compound, symmetry, theory, remark, energy of mixing from NaI and NaH in the Fm-3m structure [meV/atom]
Na4H3I, "Pm-3m, cubic", DFT-PBEsol, doubtful: the cell and its end members may not have kept one structure, 214.3
Na4HI3, "Pm-3m, cubic", DFT (LDA), doubtful: the cell and its end members may not have kept one structure, 122.8